Simulation summary

Q: What does r²SCAN give for Y,H-codoped polar orthorhombic Hf0.5Zr0.5O2 (Pca2₁) with Y on 3.12% of cation sites and H on 1.56% of anion sites (stress-free, one Zr16Hf15YO63H SQS, homogeneous ferroelectric reversal along the tetragonal-mediated path) (remark: the same calculation in r2SCAN+rVV10 missed its lab check; real films switch at far lower fields)?
A: The intrinsic coercive field from the path's steepest slope (forward) is 12.2 MV/cm and the intrinsic coercive field from the path's steepest slope (backward) is 12.4 MV/cm.

Q: What does r²SCAN give for a Zn atom (bonded to 4 O; 3.72 Å from the defect) at an O vacancy (charge 0; the missing O was bonded to 1 In and 3 Zn; nearest metals Zn at 1.7 Å, In at 1.8 Å, Zn at 2.1 Å, Zn at 2.2 Å and Zn at 3.2 Å) in amorphous In-Zn-O with In:Zn = 1:5 (remark: not checked against measurements; a learned potential made the glass; includes a lasting rearrangement of the glass; with the core hole its sign may differ)?
A: The initial-state Zn 1s binding-energy shift (relative to its element's mean in the defect-free film) is -0.26 eV and the initial-state Zn 1s binding-energy shift (relative to the same atom without the defect) is -0.07 eV.